formula  symmetry  system  functional  result  measured
ordered Sn0.25Ge0.625Si0.125  R3m  -  GGA-PBEsol  a 4.122 Å; cell parameter along the c axis 41.26 Å  -
ordered ZnS0.75Se0.25  Pm  Ga_Zn (site 3 of 4), 6.25% Ga  GGA-PBE  a 6.405 Å; cell length b 3.918 Å; cell parameter along the c axis 6.800 Å; average bond length at the dopant site (4 nearest neighbors) 2.521 Å; ΔV_atom/V_atom 1.475 %  -
NiAs-type nickel(II) telluride  P63/mmc  under +0.5% of biaxial strain in the (0001) plane  GGA-PBEsol  a 3.993 Å; cell parameter along the c axis 5.161 Å  unstrained NiTe (hP4, P63/mmc): a = 3.98 Å
Ta3NbO10  Cm  N substituting for O (site 4 of 8), 10% N  GGA-PBE  a 7.818 Å; cell length b 7.793 Å; cell parameter along the c axis 6.847 Å; average bond length at the dopant site (2 nearest neighbors) 2.033 Å; ΔV_atom/V_atom 1.177 %  -
ZnSn2O3  P21/m  Ga_Zn, 1 in 4  PBE+D3(BJ)  a 6.037 Å; cell length b 3.961 Å; cell parameter along the c axis 8.601 Å; average bond length at the dopant site (4 nearest neighbors) 2.053 Å; ΔV_atom/V_atom -1.464 %  -
Mn3Ir  -  (0001) film, about 8 Å thick  GGA-PBEsol  a 5.115 Å; average nearest-neighbour interatomic distance 2.354 Å; thickness d from the bottommost to the topmost atom 5.981 Å  -
SnS2  I41/amd  Br substituting for S, 1 in 16  GGA-PBE  a 7.502 Å; cell parameter along the c axis 10.62 Å; average bond length at the dopant site (3 nearest neighbors) 2.925 Å; ΔV_atom/V_atom 1.864 %  -
silver tantalate (AgTaO3)  R-3c  -  GGA-PBEsol  a 5.478 Å; cell parameter along the c axis 13.82 Å; volumetric mass density 9.344 g/cm3; average nearest-neighbour interatomic distance 2.066 Å; mean nearest-neighbour (NN) distance of silver for a coordination number of 3 2.362 Å  AgTaO3 (perovskite type): density 9.244 g/cm³ (X-ray cell volume)